DFT results

- gas-phase dipolar dissociation e⁻ + Bi(SiH$_3$) → Bi⁺ + SiH$_3$⁻ + e⁻: B2GP-PLYP-D3(BJ)//ωB97X-D3(BJ) (remark: not checked against measurements; an atom's spin-orbit lowering may be too small) thermodynamic threshold energy at 0 K 8.00 eV
- bare RuAl(110), O atom (bonded to 2 Al and 2 Ru of the surface; one of 2 alike) of reacted O2 (split into 2 × O (on Al and Ru)), coverage 1.00 per nm²: r2SCAN on r2SCAN+rVV10 geometries (remark: other products may be lower) initial-state Bader charge of O (no core hole) -1.44 e, Q$_{Bader}$ of O (final state, incl. core-hole charge) -0.93 e, adsorbate's uptake of Bader electrons in response to core ionisation (overstates the charge transfer) 0.50
- the reaction B2* → 2 B* on Ru(10-15): RPBE//rev-vdW-DF2 reaction barrier measured from the adsorbed reactant 0.34 eV
- the (001) surface of tetragonal (P42/nmc) ZrO2, indexed on the primitive cell, bare, lowest termination found: r2SCAN+rVV10 (remark: not checked against measurements) surface energy 1.65 J/m²